Computed values

We ran PBEsol on Al<sub>3</sub>Ru<sub>2</sub>(001) surface [No. 139] (21.4 Å thick film) and found that its surface energy per unit area is 1.43 J m-2. We ran PBEsol on the (11-20) surface of InGaSb2 [P3m1] (9.1 Å film) (remark: doubtful: it includes the strain energy of another functional's geometry) and found that its surface energy per unit area is 0.40 J m-2. We ran PBEsol on MoHfN<sub>2</sub>(11-20) surface [No. 187] (7.3 Å thick film) and found that its surface energy per unit area is 2.43 J m-2. We ran PBEsol on orthorhombic nickel monogermanide(110) surface [No. 62] (8.7 Å thick film) and found that its surface energy per unit area is 1.79 J m-2. When the (11-20) surface of MgZnO2 [P3m1] (8.2 Å film) is calculated with r2SCAN, the surface energy per unit area is 1.35 J m-2. We ran MACE-MPA-0 (machine-learned potential) on the (010) surface of IrPtGeSi [Pmc21] (12.2 Å film) and found that its surface energy per unit area is 1.74 J m-2. When NiCoFe<sub>2</sub>(110) surface [No. 123] (6.1 Å thick film) is calculated with AM05 (remark: doubtful: it includes the strain energy of another functional's geometry), the surface energy per unit area is 2.63 J m-2. When the (11-20) surface of θ-TaN [P-6m2] (7.3 Å film) is calculated with optB86b-vdW (remark: doubtful: it includes the strain energy of another functional's geometry), the surface energy per unit area is 3.59 J m-2. We ran rSCAN on PtZrSi(110) surface [No. 216] (8.7 Å thick film) (remark: doubtful: it includes the strain energy of another functional's geometry) and found that its surface energy per unit area is 2.11 J m-2. When the (100) surface of HfPtGe2 [Pmn21] (3.9 Å film) is calculated with PBE, the surface energy per unit area is 1.12 J m-2. When orthorhombic magnesium silicon nitride(100) surface [No. 33] (7.9 Å thick film) is calculated with PBEsol, the surface energy per unit area is 2.01 J m-2. We ran r2SCAN on calcium dichloride(110) surface [No. 225] (9.4 Å thick film) (remark: doubtful: it includes the strain energy of another functional's geometry) and found that its surface energy per unit area is 0.29 J m-2.